Calculated properties

We ran r2SCAN ΔSCF on a hydroxyl's O at an O vacancy holding two H (charge +2) in amorphous oxide of In and Zn in the atomic ratio 1:5 (remark: a learned potential made the glass; without the cell's charged background, about 0.2 eV higher per unit of positive charge; some sites include a lasting rearrangement of the glass) and found that its core-level O 1s binding-energy shift (relative to its element's mean in the defect-free film, mean over 6 sites) is 1.55 eV, its core-level O 1s binding-energy shift (relative to its element's mean in the defect-free film, lowest of 6 sites) is 0.83 eV and its core-level O 1s binding-energy shift (relative to its element's mean in the defect-free film, highest of 6 sites) is 2.10 eV.

When the reaction La-O + NH3 → La-NH2 + H-O of one molecule with one La-O bond in La₂Hf₂O₇ in the amorphous state (one typical bond of length 2.55 Å, attacked La linked to 8 O, leaving O linked to 1 Hf and 3 La making 101°, 111° and 115° with the bond, clean site before exposure) is calculated with r2SCAN+rVV10 (remark: a learned potential made the glass), the Bader charge of the attacked La is 2.16 e and the Bader charge of the leaving O is -1.36 e.

When the N_Ge-C_Ge complex in diamond-cubic germanium (Fd-3m) (spin state with total moment 1 μB for defect charge -2 and 0 μB for defect charge -3) is calculated with HSE06 hybrid DFT (remark: it has rearranged away from the named sites; one charge is never the lowest (negative U); depends on the cell's size; such barriers missed their lab check, and real ones can be far lower), the classical capture barrier from the configuration-coordinate curves (electron capture at charge -2) is 0.01 eV and the Marcus capture barrier (electron capture at charge -2) is 0.01 eV.

When the Zr_Al-Zr_Al complex in wurtzite aluminum nitride (charge -1, spin 1/2, about Cs symmetry, nucleus: Al with 4 N at 1.80 to 1.92 Å, 3.2 Å from the atom with the most spin, mean of 2 alike) is calculated with HSE06 hybrid DFT (remark: the isotropic part lacks core polarization), the isotropic ²⁷Al hyperfine coupling a is 22.4 MHz and the axial ²⁷Al hyperfine coupling b (A∥ = a + 2b) is 1.41 MHz.

We ran PBEsol ΔSCF on r2SCAN+rVV10 geometries on a Cl atom (in Cl2Si; bonded to Si; one of 2 alike) of reacted SiCl2 (turned into Cl2HOSi (with OH from the slab, on Si)) on Si(100)-(2×1), with one OH and one H on each dimer, and every OH on the same side of the row (coverage 0.85 per nm²) (remark: not checked against measurements; the surface is metastable, as it has a lower form; other products may be lower) and found that its core-level Cl 2p3/2 binding-energy shift (relative to Cl bonded to Si in gaseous SiCl2) is -2.05 eV.

We ran DFT (PBEsol) on HfO₂, tetragonal, S.G. P42/nmc, cation sites 12.5% Sc and 6.25% Mo (fully relaxed Hf₂₆Sc₄Mo₂O₆₄ supercell, one special quasi-random structure) (remark: not checked against measurements; the tetragonal cell is distorted, and is tetragonal only on average) and found that its theoretical band gap (counting any defect levels) is 2.27 eV.

When a Ti atom (in Cl3Ti; bonded to 3 Cl, and to 2 O of the surface) of the adsorbed product of the step TiCl3* → TiCl2* + Cl* (earlier: TiCl4 dissociates at its bond to Cl) on ZrO₂(-111) (monoclinic, clean surface) (at a coverage of 0.75/nm²) is calculated with PBEsol ΔSCF on r2SCAN+rVV10 geometries (remark: its lab check passed, but had no case like this; its calibration, in a metal, may not carry over; the product may have lower forms; less sure, as electrons probably drifted into a level that the hole pulls down; less sure for a transition metal in a compound), the core-level Ti 2p3/2 binding energy (from the vacuum level of the adsorbate-free surface, calibrated to one measured line) is 462.45 eV.

We ran r2SCAN meta-GGA on an In atom (bonded to 6 O; 3.97 Å from the defect) at an O vacancy (charge 0; the missing O was bonded to 3 Ga; nearest metals Ga at 1.2 Å, Ga at 1.7 Å, Ga at 3.0 Å, Zn at 3.1 Å and Ga at 3.5 Å) in a-InGaZnO (In:Ga:Zn = 1:4:1) (remark: not checked against measurements; a learned potential made the glass; with the core hole its sign may differ) and found that its initial-state In 1s binding-energy shift (relative to its element's mean in the defect-free film) is -0.03 eV and its initial-state In 1s binding-energy shift (relative to the same atom without the defect) is 0.04 eV.

We ran G0W0@r2SCAN + r2SCAN relaxation energies on Pdᵢ in paratellurite (tellurium dioxide) (remark: a lower state may be missing; less sure for a partly filled d or f shell; an unsure finite-size correction; a charge may not be stable; the host's gap may be too narrow; not converged with the cell's size; not checked against measurements) and found that its transition level above valence band (+4/+3) is 0.49 eV and its transition level above valence band (+3/+2) is 0.27 eV.

When an H atom (neighbours Ga at 1.63 Å (which has 3 O), In at 1.87 Å (4 O); nearest O at 2.48 and 2.66 Å) at interstitial H (charge -1; as H on metal; nearest metals Ga at 1.6 Å, In at 1.9 Å, Ga at 2.9 Å, Ga at 3.3 Å and In at 3.6 Å) in amorphous oxide of In and Ga in the atomic ratio 1:2 is calculated with r2SCAN meta-GGA (remark: such values missed their lab check, which had only other elements; a learned potential made the glass; usually not the lowest form at this charge), the quadrupole coupling C_Q of ²H is 0.075 MHz and the field-gradient asymmetry η is 0.39.

When interstitial O near the interfaces of Hf₀.₅Zr₀.₅O₂ over SiO₂ on Si(001) (3.3 Å into the amorphous Hf0.5Zr0.5O2 from interface 3, the second interface of SiO2 with Hf0.5Zr0.5O2, bonded to 1 Hf + 2 Zr at charge -2) is calculated with TASK (remark: one site in one model; shallow levels aren't counted; includes a wider rearrangement of the stack; the defect moves or rebonds away from this site), the stable charge across the gap of Si is -2 e.

When CH₂CO* on Si-terminated RhSi(011) (MnP prototype, b < a < c) at a preadsorbed Si coverage of 15.2 nm⁻² (in-plane cell area 1.58 nm²) is calculated with rev-vdW-DF2, the net Bader charge on the adsorbate is -1.47 e, the work function change on adsorption is 0.00 eV and the highest harmonic wavenumber of the adsorbate is 3139 cm-1.

We ran B3LYP-D4/C-PCM on the fourth transition state in the aqueous cleavage of the Ge-O bond of GeF3-OSi(OH)3 (a cluster model of a silicate of Ge) by F⁻ (3 further explicit waters, etchant at 1 mol/L, associative path; at this point: Ge-O breaks) and found that its Ge-O distance (bond to the leaving group) is 2.883 Å and its magnitude of the imaginary frequency is 63 cm-1.

When an O atom (bonded to 1 Ga and 3 Zn at 1.89 to 2.12 Å) in a-InGaZnO (In:Ga:Zn = 5:1:6) (pristine, quenched model 6) is calculated with LAK on r2SCAN geometries (remark: such values missed their lab check; a learned potential made the glass), the quadrupole coupling C_Q of ¹⁷O is -2.08 MHz.

We ran r2SCAN meta-GGA on an O atom (bonded to 2 Ga and 1 Zn; 3.07 Å from the defect) at an O vacancy (charge 0; the missing O was bonded to 1 In and 2 Ga; nearest metals Ga at 1.6 Å, In at 1.9 Å, Ga at 2.4 Å, Zn at 2.8 Å and In at 3.6 Å) in amorphous In-Ga-Zn oxide (In:Ga:Zn = 1:2:1) (remark: not checked against measurements; a learned potential made the glass; with the core hole its sign may differ) and found that its initial-state O 1s binding-energy shift (relative to its element's mean in the defect-free film) is -0.11 eV and its initial-state O 1s binding-energy shift (relative to the same atom without the defect) is 0.03 eV.

When layered hexagonal GaN co-doped with 4.17 cat% Sr and 4.17 cat% Sn, held flat (fully relaxed Ga₄₄Sr₂Sn₂N₄₈ supercell, one special quasi-random structure) is calculated with HSE06 on r2SCAN+rVV10 geometries (remark: not checked against measurements), the energy relative to the wurtzite phase is 458.4 meV per formula unit.

We ran LAK on r2SCAN geometries on an O atom (bonded to 3 In at 2.02 to 2.10 Å) in amorphous In-Ga-Zn oxide (In:Ga:Zn = 3:2:1) (defect-free, quenched sample 7) (remark: such values missed their lab check; a learned potential made the glass) and found that its quadrupole coupling C_Q of ¹⁷O is 4.98 MHz.

When Oᵢ in ferroelectric orthorhombic hafnia (N↑ − N↓ equivalent to 0 μB at q = +2 and 1 μB at q = +1, higher-lying local minimum at q = +1) is calculated with HISS (remark: a lower electronic state was found; one charge is never the lowest (negative U); the carrier changes its orbital on the way; such barriers missed their lab check, and real ones can be far lower), the Marcus capture barrier (electron capture at charge +2) is 0.05 eV, the classical capture barrier from the configuration-coordinate curves (hole capture at charge +1) is 0.01 eV and the Marcus capture barrier (hole capture at charge +1) is 0.04 eV.

When an O atom (bonded to 3 In and 1 Ga at 1.85 to 2.38 Å) in amorphous oxide of In and Ga in the atomic ratio 2:1 (pristine, quenched model 7) is calculated with r2SCAN with semicore states (remark: such values missed their lab check; a learned potential made the glass), the quadrupole coupling C_Q of ¹⁷O is 3.17 MHz.

We ran r2SCAN+rVV10//rev-vdW-DF2 on NO adsorbed on the Ir(111) surface precovered with 7.8 × 10^14 CO/cm² (in-plane cell area 1.03 nm²) (remark: the same calculation in rev-vdW-DF2 missed its lab check on clean surfaces) and found that its adsorption energy (negative if bound) is -1.87 eV and its change in adsorption energy from the clean surface (positive if weaker) is 0.39 eV.

We ran RPBE + transition-state theory with a kT/h prefactor on an O vacancy near the interface of amorphous SiO2 on β-Ga2O3(-201) (1.7 Å into the β-Ga2O3 from interface 1, total charge 0, reaction: the O vacancy + H2 → 2 H on its cations) (remark: one path at one site in one model; not checked against measurements) and found that its log10 of the zero-point-corrected reverse rate per second (at 125 °C) is -7.6 and its log10 of the zero-point-corrected reverse rate per second (at 400 °C) is 1.0.

We ran transition-state theory with Eckart tunneling on PW6B95-D3(BJ)//ωB97X-D3(BJ) on the gas-phase protolysis SiH(CH3)3 + PH3 → CH3Si(CH3)2PH2 + H2 (remark: the same calculation in ωB97M-V missed its lab check on rates) and found that its log10 of the rate constant in cm³ molecule⁻¹ s⁻¹ (100 °C, high-pressure limit) is -46.7, its log10 of the rate constant in cm³ molecule⁻¹ s⁻¹ (200 °C, high-pressure limit) is -39.9, its log10 of the rate constant in cm³ molecule⁻¹ s⁻¹ (300 °C, high-pressure limit) is -35.2 and its log10 of the rate constant in cm³ molecule⁻¹ s⁻¹ (400 °C, high-pressure limit) is -31.9.

When an O atom (neighbours Zn at 2.01 Å (which has 4 O), Zn at 2.04 Å (5 O), In at 2.16 Å (6 O), In at 2.17 Å (5 O)) in amorphous oxide of In and Zn in the atomic ratio 1:2 (sample 6, generated by quenching, no defect introduced, smeared by 1 eV, energy axis anchored to the peak position measured for ZnO) is calculated with LAK with a full core hole on r2SCAN geometries (remark: not checked against measurements; a learned potential made the glass), the peak cross-section of the O K-edge absorption (1st of 2 peaks) is 0.83 Mb and the peak cross-section of the O K-edge absorption (2nd of 2 peaks) is 0.89 Mb.

When an ordered monolayer of the sulfonic acid C10H5F17O3S (R-SO3H → RSO3* + ½ H2, R = 1H,1H,2H,2H-perfluorodecyl) on bare Mo(110) (3.58 molecules per nm², 1 per cell) is calculated with optB88-vdW on rev-vdW-DF2 geometries (remark: not checked against measurements; noisy by about 0.05 eV), the work function of the uncoated surface is 4.85 eV.